DFT results

Q: What does r²SCAN give for tetragonal CdZnSnSe4 in I-4, #82?
A: The a is 5.841 Å and the c is 11.28 Å.

Task: estimate the rev-vdW-DF2 result for the Cl_{Se} defect (site 1 of 2) in triclinic Pb7S3Se2Te2 in P1, #1 (1 of 4 replaced).
Answer: calculated maximum gap around the Fermi energy 0.575 eV and calculated E_gap (HOMO-LUMO) 0.000 eV

Task: estimate the r²SCAN result for a monoclinic Li2PtO3(010) slab in C2/m, #12 (9.0 Å slab).
Answer: E_vac − EF 5.30 eV

Task: estimate the r²SCAN result for Ge substituting for In in MgIn2SnAs4 in I-42m (1 in 10).
Answer: a 6.091 Å, c 12.07 Å, mean distance between the dopant and its 4 nearest neighbours 2.529 Å and change in cell volume per atom -0.257 %